- ordered ZnS0.75Se0.25 (space group Amm2): PBEsol lowest zone-centre optic mode frequency (negative when imaginary) 59.91 cm-1, orientation-averaged phonon thermal conductivity at 300 K 19.28 W/(m K), average κ_L at 300 K (isotopically pure) 20.25 W/(m K)
- Sr2ZnO3 (space group Imm2): r²SCAN electron effective mass 0.41 mₑ
- InAl2SbAs2 (space group P3m1): RPA@r2SCAN E_f -0.41 eV per atom
- Sn2PbSiO8 (space group C2/m), using the Sn2GeSiO8 cell parameters: LDA calculated direct band gap 1.222 eV
- Sr2CaFe3Si6 (space group C2/m): PBEsol near-Fermi-level density of states (DOS, window half-width ≈ 0.4 eV) 0.682 states/eV per atom
- Cs2HgSnSe4 (space group I-4): PBEsol (remark: doubtful) one-third of the trace of the high-frequency dielectric tensor 6.403, long-wavelength refractive index n_∞ averaged over polarisation directions 2.530
- W2TaMo3 (space group P4mm): HSE06 second-order elastic constant C33 506.7 GPa, second-order elastic constant C44 116.7 GPa, Poisson's ratio (Hill) 0.297, polycrystalline longitudinal sound velocity 5.695 km/s, transverse elastic wave velocity in the polycrystal 3.061 km/s, Debye temperature (elastic) 404.5 K
- LiI (space group P-3m1), +1% axial strain in the [1-100] direction: vdW-DF2 lowest zone-centre optic mode frequency (negative when imaginary) 45.47 cm-1